Cu2GePY (#107) by MACE-MPA-0 (machine-learned potential) (remark: without LO-TO splitting) → top optical phonon 283 cm-1